DFT results

compound & symmetry & system & functional & result \\
\hline
MoCu & P4/mmm & (110) surface, 5.4 Å film & r²SCAN & surface energy 2.78 J/m² \\
ZrNi2Sb & P63/mmc & - & r²SCAN & lattice constant a 4.196 Å; lattice constant c 8.292 Å \\
AgPSe(100) surface & Pnma & t_film = 12.3 Å & MS-PBEl & work function 4.34 eV \\
Cr2Ru & Fd-3m & neutral Cr vacancy, 24-atom cell & HSE & density of states within about 0.4 eV of the Fermi level 0.702 states/eV per atom \\